Simulation summary

We ran hybrid DFT (HSE06) on Sr3Zr2O7 (No. 139) and found that its electronic permittivity is 3.78, its refractive index is 1.94, its birefringence is 0.013, its reflectance below the gap is 0.103 and its electronic polarisability is 20.6 Å³ per formula unit. We ran hybrid DFT (HSE06) on inverse spinel nickel ferrite (No. 74) and found that its electronic permittivity is 5.34, its refractive index is 2.31, its birefringence is 0.064, its reflectance below the gap is 0.157 and its electronic polarisability is 10.3 Å³ per formula unit. Experimentally, NiFe2O4 (spinel, Fd-3m) has an electronic permittivity of 7 (at 5000 nm, real part at about 5 um, above lattice modes, infrared optical constants). Experimentally, NiFe2O4 (trevorite, Fd-3m) has a refractive index of 2.3 (at 589 nm). When BaCaMgSbP (No. 36) is calculated with hybrid DFT (HSE06), the electronic permittivity is 8.05, the refractive index is 2.84, the birefringence is 0.027, the reflectance below the gap is 0.229 and the electronic polarisability is 25.2 Å³ per formula unit. When Ba(O2)F3 (P-1) is calculated with hybrid DFT (HSE06), the electronic permittivity is 2.64, the refractive index is 1.62, the birefringence is 0.461, the reflectance below the gap is 0.057 and the electronic polarisability is 8.42 Å³ per formula unit. We ran hybrid DFT (HSE06) on KBa2P5O15 (Pc) and found that its electronic permittivity is 2.45, its refractive index is 1.56, its birefringence is 0.014, its reflectance below the gap is 0.049 and its electronic polarisability is 26.7 Å³ per formula unit. We ran hybrid DFT (HSE06) on gadolinium borate (No. 15) and found that its electronic permittivity is 3.32, its refractive index is 1.82, its birefringence is 0.015, its reflectance below the gap is 0.085 and its electronic polarisability is 5.89 Å³ per formula unit. Experiment gives GdBO3 (phase not stated) a refractive index of 1.831 (at 589 nm, greatest principal value). When silica (No. 72) is calculated with DFT (r2SCAN) (remark: has imaginary modes), the electronic permittivity is 2.35, the refractive index is 1.53, the birefringence is 0.010, the reflectance below the gap is 0.044, the electronic polarisability is 2.87 Å³ per formula unit and the highest polar longitudinal frequency is 1274 cm-1. As measured, SiO2 (amorphous) has an electronic permittivity of 2.13. As measured, SiO2 (amorphous, fused silica) has a refractive index of 1.459 (fiber). As measured, SiO2 (quartz, P3121) has a size of the birefringence of 0.009 (amethyst quartz). We ran DFT (r2SCAN) on Ba2SrTeO6 (No. 225) (remark: has imaginary modes) and found that its electronic permittivity is 3.63, its refractive index is 1.91, its birefringence is 0.000, its reflectance below the gap is 0.097, its electronic polarisability is 17.8 Å³ per formula unit and its highest polar longitudinal frequency is 735 cm-1. When Lu3Y13O24 (P1) is calculated with DFT (r2SCAN), the electronic permittivity is 3.78, the ionic permittivity is 8.99, the refractive index is 1.94, the birefringence is 0.002, the reflectance below the gap is 0.103 and the electronic polarisability is 67.6 Å³ per formula unit. We ran hybrid DFT (HSE06) on Y2BiIrO8 (No. 65) and found that its electronic permittivity is 5.78, its refractive index is 2.41, its birefringence is 0.763, its reflectance below the gap is 0.170 and its electronic polarisability is 24.1 Å³ per formula unit. We ran hybrid DFT (HSE06) on elpasolite Cs2NaYF6 (Fm-3m) and found that its electronic permittivity is 2.17, its refractive index is 1.47, its birefringence is 0.000, its reflectance below the gap is 0.037 and its electronic polarisability is 12.3 Å³ per formula unit. We ran r²SCAN and r²SCAN+rVV10 on BiCu2InSe4 (No. 121) and found that its electronic permittivity is 10.6, its ionic permittivity is 4.88, its refractive index is 3.25, its birefringence is 0.054, its reflectance below the gap is 0.281 and its electronic polarisability is 37.5 Å³ per formula unit. We ran hybrid DFT (HSE06) on RbTi2(PO4)3 (R-3c) and found that its electronic permittivity is 3.32, its refractive index is 1.82, its birefringence is 0.042, its reflectance below the gap is 0.085 and its electronic polarisability is 24.7 Å³ per formula unit. When HfS2 (Fd-3m) is calculated with hybrid DFT (HSE06), the electronic permittivity is 6.69, the refractive index is 2.59, the birefringence is 0.000, the reflectance below the gap is 0.196 and the electronic polarisability is 10.9 Å³ per formula unit. Experimentally, HfS2 (CdI2 type, P-3m1) has an electronic permittivity of 5.3 (in the basal plane, 298 K, infrared reflectance). Experimentally, HfS2 (P-3m1) has a refractive index of 2.49. We ran r²SCAN and HSE06 on AgPdF4 (No. 12) and found that its electronic permittivity is 4.33, its ionic permittivity is 2.24, its refractive index is 2.08, its birefringence is 0.459, its reflectance below the gap is 0.123 and its electronic polarisability is 11.1 Å³ per formula unit. We ran hybrid DFT (HSE06) on Rb2Pd3Se4 (No. 70) and found that its electronic permittivity is 6.63, its refractive index is 2.57, its birefringence is 0.383, its reflectance below the gap is 0.194 and its electronic polarisability is 36.7 Å³ per formula unit.